Calculated properties

ordered Mg3Ga0.5Al0.5 (P4/mmm) / HSEsol / electronic density of states near the Fermi level (within about 0.2 eV): 0.352 states/eV per atom
YC2 (C2/c) / AM05+U / electronic density of states near the Fermi level (within about 0.2 eV): 0.251 states/eV per atom
CaZnGa3 (I-4m2) / OFR2 / electronic density of states near the Fermi level (within about 0.2 eV): 0.199 states/eV per atom
SrCu2GeSb2 (P-3m1) / r²SCAN+SOC / electronic density of states near the Fermi level (within about 0.2 eV): 0.104 states/eV per atom
Ba2Pt3AuSn4 (P-4m2) / r²SCAN+D3(BJ)+SOC / electronic density of states near the Fermi level (within about 0.2 eV): 0.448 states/eV per atom
Cu3AsS4 (I-42m), at 1.5 GPa / PBEsol / electronic density of states near the Fermi level (within about 0.2 eV): 0.145 states/eV per atom
YbCo2Ga2 (I4/mmm), -3% biaxial (001) strain at constant perpendicular cell length / PBEsol (remark: doubtful: the average over energy may be far from the value at the Fermi level itself, and can even change the other way) / electronic density of states near the Fermi level (within about 0.2 eV): 1.842 states/eV per atom
CaInSi (P63/mmc), at 2 GPa / r²SCAN / electronic density of states near the Fermi level (within about 0.2 eV): 0.379 states/eV per atom
cubic TiAl3, -2% strain applied along the [110] axis / PBEsol / electronic density of states near the Fermi level (within about 0.2 eV): 0.587 states/eV per atom / mean carrier speed at the Fermi energy: 5.157 10⁵ m/s / strain energy: 4.101 meV atom⁻¹ / uniaxial stress (+ tensile, − compressive): -4.315 GPa
NbW2Mo4 (C2/m), P = 16 GPa / r²SCAN / electronic density of states near the Fermi level (within about 0.2 eV): 0.444 states/eV per atom
BaIrGeO6 (P312), +2% biaxial (0001) strain at constant perpendicular cell length / rSCAN / electronic density of states near the Fermi level (within about 0.2 eV): 0.174 states/eV per atom / spin polarization ratio near the Fermi energy: 79.16 % / maximum site-projected spin moment: 1.528 μB
Cd4SnTe5 (I4/mmm) / PBEsol / electronic density of states near the Fermi level (within about 0.2 eV): 0.319 states/eV per atom
Ge2Si5C (P3m1), P = 3 GPa / PBEsol / electronic density of states near the Fermi level (within about 0.2 eV): 0.133 states/eV per atom
Ti3V2Cr3 (Immm) / r²SCAN / electronic density of states near the Fermi level (within about 0.2 eV): 1.275 states/eV per atom
PtPdAgGa (P4mm) / r²SCAN+SOC / electronic density of states near the Fermi level (within about 0.2 eV): 0.256 states/eV per atom / mean carrier speed at the Fermi energy: 9.150 10⁵ m/s
BC2V6 (R-3), +1% isotropic strain within the (0001) plane / PBEsol / electronic density of states near the Fermi level (within about 0.2 eV): 0.873 states/eV per atom / strain energy: 3.102 meV atom⁻¹ / average in-plane stress (σxx + σyy)/2 (tensile > 0): 4.854 GPa
CoAu5In2Bi2 (P3m1) / WC (remark: doubtful) / electronic density of states near the Fermi level (within about 0.2 eV): 0.460 states/eV per atom
TaCo (Pm-3m) / r²SCAN (remark: not the ground state) / electronic density of states near the Fermi level (within about 0.2 eV): 0.307 states/eV per atom / mean carrier speed at the Fermi energy: 4.678 10⁵ m/s / spin polarization ratio near the Fermi energy: 37.88 % / maximum site-projected spin moment: 1.681 μB
UB2C (Pmma) / r²SCAN / electronic density of states near the Fermi level (within about 0.2 eV): 1.057 states/eV per atom
Pt3Cu4Sn (C2/m), lattice parameters set to Pt3Pd4Sn values / optPBE-vdW / electronic density of states near the Fermi level (within about 0.2 eV): 0.348 states/eV per atom
Sr2Au3ZnGa4 (P-4m2) / r²SCAN / electronic density of states near the Fermi level (within about 0.2 eV): 0.416 states/eV per atom
WGe2 (I4/mmm) / SCAN / electronic density of states near the Fermi level (within about 0.2 eV): 0.208 states/eV per atom / mean carrier speed at the Fermi energy: 4.626 10⁵ m/s
TiCrP8 (C2) / LDA / electronic density of states near the Fermi level (within about 0.2 eV): 0.480 states/eV per atom / spin polarization ratio near the Fermi energy: -12.80 % / maximum site-projected spin moment: 0.459 μB
Ge3S2Te4 (P3m1), +1% isotropic strain within the (0001) plane / HSE06 / electronic density of states near the Fermi level (within about 0.2 eV): 0.460 states/eV per atom